First-principles data

crystal  symmetry  case  experimental value  method  result
InSbS  #12  -  -  r2SCAN+rVV10  density 5.05 g/cm³; energy above competing phases 57 meV/atom; cohesive energy 3.27 eV/atom
TaBO4 (tantalum orthoborate)  #141  -  density 7.86 g/cm³ (behierite)  r2SCAN  density 8.00 g/cm³; energy above competing phases -64 meV/atom; cohesive energy 7.14 eV/atom
Mg5Au4Bi  #123  -  -  r2SCAN  density 9.60 g/cm³; energy above competing phases 39 meV/atom; cohesive energy 2.96 eV/atom; states at Fermi level 0.31 per eV per atom
Er2Rh3Si  #166  -  -  PBEsol  density 11.26 g/cm³; energy above competing phases -9 meV/atom; states at Fermi level 0.53 per eV per atom
BaCu2SnSe4 (BCTSe)  #40  -  density 5.555 g/cm³ (orthorhombic, calculated from X-ray cell)  r2SCAN  density 5.43 g/cm³; energy above competing phases -1 meV/atom; cohesive energy 3.78 eV/atom
Ti2Cr2C3  #12  no spin  -  r2SCAN  density 5.36 g/cm³; states at Fermi level 0.694 per eV per atom
YZrNi2  Amm2  -  -  r2SCAN  density 6.83 g/cm³; energy above competing phases 52 meV/atom; cohesive energy 5.13 eV/atom; states at Fermi level 0.74 per eV per atom
InSb3Se6  #11  -  -  r2SCAN+rVV10  density 5.75 g/cm³; energy above competing phases 12 meV/atom; cohesive energy 3.10 eV/atom
SrRh2B2  #70  -  -  r2SCAN  density 6.93 g/cm³; energy above competing phases -39 meV/atom; cohesive energy 5.64 eV/atom; states at Fermi level 0.18 per eV per atom
Sc3Rh4  #148  -  -  r2SCAN+rVV10  density 8.18 g/cm³; energy above competing phases 26 meV/atom; cohesive energy 6.05 eV/atom; states at Fermi level 0.56 per eV per atom
AgMg2InSe4  #121  -  -  r2SCAN+rVV10  density 4.55 g/cm³; energy above competing phases 17 meV/atom; cohesive energy 3.50 eV/atom
CdSbP  #5  -  -  r2SCAN+rVV10  density 5.59 g/cm³; energy above competing phases 64 meV/atom; cohesive energy 2.61 eV/atom
Mg5CdS6  #12  -  -  r2SCAN  density 3.26 g/cm³; energy above competing phases 26 meV/atom; cohesive energy 3.79 eV/atom
Y4SiTe3  #65  -  -  r2SCAN  density 5.58 g/cm³; energy above competing phases 8 meV/atom; states at Fermi level 0.39 per eV per atom
InSb3S6  #36  -  -  r2SCAN+rVV10  density 4.28 g/cm³; energy above competing phases 107 meV/atom; cohesive energy 3.28 eV/atom
Y2TeSe2  #71  -  -  rev-vdW-DF2  density 4.89 g/cm³; energy above competing phases 30 meV/atom